compound; case; functional; remark; log10 of the ratio of the uptake rate on W(110) to that on SiO2 at 150 °C; log10 of the ratio of the uptake rate on W(110) to that on SiO2 at 250 °C
bare W(110) versus amorphous SiO2 with 4.1 OH per nm²; "initial uptake of triethylaluminium after the inhibitor (dimethylamino)trimethylsilane (100 Pa; a layer with a one-molecule gap in each cell wherever it stays), precursor at 10 Pa"; transition-state theory on r²SCAN+rVV10 (no better than guessing on published processes); "this method missed its lab check on sticking probabilities; first steps on ideal surfaces, not a film's selectivity; one patch of a glass that a learned potential made; the slab has a lower form; this approach missed its lab check on selectivity; uptake on SiO2 may be too high; uptake on W(110) may be too high"; 1.7; 2.6